monoclinic ZrO$_2$, F–Ca defect pair (FO–CaZr), charge -1, on the O site with 3 Zr at 2.05 to 2.16 Å by DFT-r2SCAN -> Bader charge of Zr (one atom 4.1 Å from the defect's centre) 2.64 e